Within HSE06, C11H9ClN2O4 [No. 2] is found to have a calculated band gap of 2.16 eV. Within r2SCAN, Ca3Cu7Si4 [C2/m] is found to have a unscreened plasma energy of free electrons of 3.86 eV, a least unscreened plasma energy over polarisations of 2.64 eV, a lowest plasmon of 14.43 eV, a sunlight absorbed by an opaque piece of 45 %, a daylight through a 10 nm film of 26 % and a width of hyperbolic range of 0.00 eV.